DFT results

K2MnSe2 (space group Ibam, orthorhombic), neutral K vacancy defect, calculated in a cell of 30 atoms | DFT (PBEsol) (remark: not the ground state) | mean outward displacement of first-shell atoms from the defect site -0.018 angstrom | maximum host-atom displacement 0.278 angstrom
BaNbAs (space group P4/nmm), neutral As-on-Nb antisite, 24-atom cell | DFT (r2SCAN) | mean outward displacement of first-shell atoms from the defect site -0.031 angstrom | maximum host-atom displacement 0.289 angstrom
Ba2Ta5O9 (space group P4/mmm, tetragonal), neutral Ba vacancy defect, calculated in a cell of 32 atoms | DFT (r2SCAN) | mean outward displacement of first-shell atoms from the defect site 0.037 angstrom | maximum host-atom displacement 0.130 angstrom
Cu2Al5 (space group R-3m, rhombohedral), neutral Al antisite on the Cu site, calculated in a cell of 49 atoms | DFT (r2SCAN) | mean outward displacement of first-shell atoms from the defect site 0.033 angstrom | maximum host-atom displacement 0.101 angstrom
Ti2WAl (space group Fm-3m), neutral Al-on-W antisite, 32-atom cell | DFT (r2SCAN) | mean outward displacement of first-shell atoms from the defect site 0.024 angstrom | maximum host-atom displacement 0.044 angstrom
Sn4Ge11Si (space group P3m1, trigonal), neutral Ge vacancy defect (site 9 of 11), calculated in a cell of 48 atoms | DFT (r2SCAN) (remark: doubtful: a label or description may not fit the structure that was computed) | mean outward displacement of first-shell atoms from the defect site -0.582 angstrom
Be2Zn4SSe5 (space group P3m1, trigonal), neutral Se antisite on the S site, calculated in a cell of 48 atoms | hybrid DFT (HSE06) | mean outward displacement of first-shell atoms from the defect site 0.079 angstrom | maximum host-atom displacement 0.093 angstrom
InGa5PSb5 (space group P3m1, trigonal), neutral Ga vacancy defect (site 5 of 5), calculated in a cell of 36 atoms | DFT (r2SCAN) | mean outward displacement of first-shell atoms from the defect site -0.306 angstrom | maximum host-atom displacement 0.329 angstrom
Y4Ag (space group I4/mmm, tetragonal), neutral Ag vacancy defect, calculated in a cell of 25 atoms | DFT (r2SCAN) | mean outward displacement of first-shell atoms from the defect site -0.028 angstrom | maximum host-atom displacement 0.048 angstrom
Cd2HgTe3 (space group P-4m2, tetragonal), neutral Cd vacancy defect (site 2 of 3), calculated in a cell of 24 atoms | DFT (r2SCAN) | mean outward displacement of first-shell atoms from the defect site -0.250 angstrom | maximum host-atom displacement 0.262 angstrom
Li2Cu2TiS4 (space group I-42m), neutral Cu vacancy, 36-atom cell | DFT (r2SCAN) | mean outward displacement of first-shell atoms from the defect site 0.101 angstrom | maximum host-atom displacement 0.116 angstrom
Cr5S8 (space group C2/m, monoclinic), neutral Cr vacancy defect (site 3 of 3), calculated in a cell of 26 atoms | DFT (PBEsol) (remark: not the ground state) | mean outward displacement of first-shell atoms from the defect site 0.009 angstrom | maximum host-atom displacement 0.185 angstrom
V3GaC2 (space group P63/mmc, hexagonal), neutral Ga vacancy defect, calculated in a cell of 48 atoms | DFT (r2SCAN) | mean outward displacement of first-shell atoms from the defect site -0.004 angstrom | maximum host-atom displacement 0.059 angstrom
TaSn2Pt2Se10 (space group P-3m1), neutral Ta-on-Pt antisite, 45-atom cell | r2SCAN+D3(BJ) | mean outward displacement of first-shell atoms from the defect site 0.074 angstrom | maximum host-atom displacement 0.360 angstrom
Y5Ga3 (space group C2/m, monoclinic), neutral Y vacancy defect (site 4 of 4), calculated in a cell of 32 atoms | DFT (r2SCAN) | mean outward displacement of first-shell atoms from the defect site 0.169 angstrom | maximum host-atom displacement 0.425 angstrom
TaIrSi (space group Pnma, orthorhombic), neutral Ta vacancy defect, calculated in a cell of 24 atoms | DFT (r2SCAN) (remark: doubtful: the result may have an error that comes from the set-up or the analysis) | mean outward displacement of first-shell atoms from the defect site -0.017 angstrom
Mg3Ni2In2 (space group R-3m, rhombohedral), neutral In vacancy defect, calculated in a cell of 28 atoms | DFT (r2SCAN) | mean outward displacement of first-shell atoms from the defect site -0.139 angstrom | maximum host-atom displacement 0.453 angstrom
Ca2ScPt7P3 (space group I-4m2, tetragonal), neutral Pt antisite on the P site (4-fold site), calculated in a cell of 26 atoms | DFT (r2SCAN) | mean outward displacement of first-shell atoms from the defect site 0.200 angstrom | maximum host-atom displacement 0.206 angstrom
LaLuAl2O6 (space group Imm2, orthorhombic), neutral La vacancy defect, calculated in a cell of 40 atoms | DFT (r2SCAN) | mean outward displacement of first-shell atoms from the defect site 0.056 angstrom | maximum host-atom displacement 0.098 angstrom
ZrBi (space group P213, cubic), neutral Bi antisite on the Zr site, calculated in a cell of 32 atoms | DFT (r2SCAN) (remark: doubtful: the result may have an error that comes from the set-up or the analysis) | mean outward displacement of first-shell atoms from the defect site 0.083 angstrom
MgAgCl3 (space group P21/m, monoclinic), neutral Ag vacancy defect, calculated in a cell of 40 atoms | DFT (PBEsol) | mean outward displacement of first-shell atoms from the defect site 0.065 angstrom | maximum host-atom displacement 0.484 angstrom
Li2BaAs2 (space group I4/mmm, tetragonal), neutral Li vacancy defect, calculated in a cell of 45 atoms | DFT (r2SCAN) | mean outward displacement of first-shell atoms from the defect site 0.056 angstrom | maximum host-atom displacement 0.169 angstrom
Ta3Nb2Mo2P7 (space group P3m1), neutral P vacancy (site 6 of 7), 42-atom cell | DFT (r2SCAN) | mean outward displacement of first-shell atoms from the defect site 0.002 angstrom | maximum host-atom displacement 0.067 angstrom
MgYSn2 (space group I-42m, tetragonal), neutral Y antisite on the Mg site, calculated in a cell of 32 atoms | DFT (r2SCAN) | mean outward displacement of first-shell atoms from the defect site 0.094 angstrom | maximum host-atom displacement 0.149 angstrom
SrLaSi4 (space group I-4m2), neutral Sr vacancy, 30-atom cell | DFT (r2SCAN) | mean outward displacement of first-shell atoms from the defect site -0.048 angstrom | maximum host-atom displacement 0.119 angstrom
ScSb3Se6 (space group Cm), neutral Se-on-Sb antisite (site 3 of 3), 30-atom cell | r2SCAN+D3(BJ) | mean outward displacement of first-shell atoms from the defect site 0.125 angstrom | maximum host-atom displacement 0.241 angstrom
Mg5Ag5Zn2 (space group C2/m), neutral Mg vacancy (site 2 of 3), 36-atom cell | DFT (r2SCAN) | mean outward displacement of first-shell atoms from the defect site -0.094 angstrom | maximum host-atom displacement 0.496 angstrom
Fe2Ge3 (space group P-4c2, tetragonal), neutral Fe vacancy defect (site 3 of 3), calculated in a cell of 40 atoms | DFT (r2SCAN) | mean outward displacement of first-shell atoms from the defect site -0.064 angstrom | maximum host-atom displacement 0.117 angstrom
Cs5KBi2 (space group P-6m2, hexagonal), neutral Cs vacancy defect (next to 4 Bi and 7 Cs), calculated in a cell of 32 atoms | DFT (r2SCAN) | mean outward displacement of first-shell atoms from the defect site -0.184 angstrom | maximum host-atom displacement 1.234 angstrom
SnSi4C (space group Cm, monoclinic), neutral C vacancy defect (next to 4 Si), calculated in a cell of 36 atoms | DFT (r2SCAN) | mean outward displacement of first-shell atoms from the defect site -0.004 angstrom | maximum host-atom displacement 0.321 angstrom
CrIr2Zn (space group P4/mmm, tetragonal), neutral Ir vacancy defect, calculated in a cell of 32 atoms | DFT (r2SCAN) | mean outward displacement of first-shell atoms from the defect site -0.015 angstrom | maximum host-atom displacement 0.106 angstrom
MgCd2Zn5O8 (space group Pm, monoclinic), neutral Zn vacancy defect (site 3 of 5), calculated in a cell of 32 atoms | DFT (r2SCAN) | mean outward displacement of first-shell atoms from the defect site 0.195 angstrom | maximum host-atom displacement 0.255 angstrom